DFT results

Compound  Case  Theory  Remark  Intensity-weighted mean harmonic frequency [cm-1]
α-cristobalite SiO2(101) with 4.9 single silanols per nm²  band of the Si-O stretch of OH bonded to Hf and Si (mixed with the torsion of OH bonded to Si; 2 modes per cell) at the reacting site before the step Hf-O-H* + AlMe3 → Hf-O-AlMe2* + CH4 (earlier: HfCl4 binds at O-H and loses Cl as HCl, then H2O replaces the grafted group's Cl with OH, releasing HCl (three times)), 1.6 nm² cell  rev-vdW-DF2  such values missed their lab check in r2SCAN+rVV10  821